{"compound": "alpha-iodic acid", "method": "r2SCAN+rVV10", "CBM effective mass [m₀]": 1.60}
{"compound": "rhombohedral NaCmSe2", "space_group": "R-3m, rhombohedral", "method": "r2SCAN+rVV10", "CBM effective mass [m₀]": 0.63}
{"compound": "CuSiO3·H2O", "space_group": "R-3", "method": "DFT-r2SCAN", "CBM effective mass [m₀]": 41.00}
{"compound": "monoclinic In2AlSbSe6", "space_group": "C2/c, monoclinic", "method": "r2SCAN+rVV10", "CBM effective mass [m₀]": 0.46}
{"compound": "LaSF", "space_group": "P63/mmc", "method": "DFT-r2SCAN", "CBM effective mass [m₀]": 0.52}
{"compound": "orthorhombic CoFeTa4O12", "space_group": "Cmmm, orthorhombic", "method": "r2SCAN+U", "CBM effective mass [m₀]": 2.00}
{"compound": "rhombohedral FrBiPo2", "space_group": "R-3m, rhombohedral", "method": "r2SCAN+rVV10", "CBM effective mass [m₀]": 0.10}
{"compound": "monoclinic C8H7N3O3", "space_group": "Cc, monoclinic", "method": "r2SCAN+rVV10", "CBM effective mass [m₀]": 13.00}
{"compound": "triclinic MnGa2Se2S2", "space_group": "P1, triclinic", "method": "DFT-r2SCAN", "CBM effective mass [m₀]": 1.40}
{"compound": "tetragonal Cs4HfTe4", "space_group": "I-42m, tetragonal", "method": "r2SCAN+rVV10", "CBM effective mass [m₀]": 1.10}
{"compound": "monoclinic Sr2PbCdCl8", "space_group": "P2/m, monoclinic", "method": "r2SCAN+rVV10", "CBM effective mass [m₀]": 1.00}
{"compound": "monoclinic Sr2PbF8", "space_group": "Cm, monoclinic", "method": "DFT-r2SCAN", "CBM effective mass [m₀]": 1.00}
{"compound": "triclinic C10H8N2O8Se2V2", "space_group": "P-1, triclinic", "method": "r2SCAN+rVV10", "CBM effective mass [m₀]": 13.00}
{"compound": "rhombohedral Sr3YRhO6", "space_group": "R-3c, rhombohedral", "method": "DFT-r2SCAN", "CBM effective mass [m₀]": 5.10}
{"compound": "orthorhombic Dy3NSe3", "space_group": "Pnma, orthorhombic", "method": "DFT-r2SCAN", "CBM effective mass [m₀]": 0.48}
{"compound": "Rb2CaCd2O4", "space_group": "C2/m", "method": "DFT-r2SCAN", "CBM effective mass [m₀]": 0.46}
{"compound": "trigonal KTlSnF6", "space_group": "P-31c, trigonal", "method": "DFT-r2SCAN", "CBM effective mass [m₀]": 0.80}
{"compound": "OsOF3", "space_group": "P212121", "method": "DFT-r2SCAN", "CBM effective mass [m₀]": 7.00}
{"compound": "orthorhombic CsYMnSe3", "space_group": "Cmcm, orthorhombic", "method": "r2SCAN+rVV10", "CBM effective mass [m₀]": 2.50}
{"compound": "K2Li2ThTe4", "space_group": "C2/m", "method": "r2SCAN+rVV10", "CBM effective mass [m₀]": 0.69}
{"compound": "orthorhombic Na2TiGeS5", "space_group": "Cmc2_1, orthorhombic", "method": "DFT-r2SCAN", "CBM effective mass [m₀]": 2.30}
{"compound": "ZnAuF6", "space_group": "R-3", "method": "DFT-r2SCAN", "CBM effective mass [m₀]": 4.10}